{"compound": "W₂MoTe₂SSe₃", "system": "2D sheet", "method": "r²SCAN", "remark": "doubtful", "electron affinity χ [eV]": 3.7}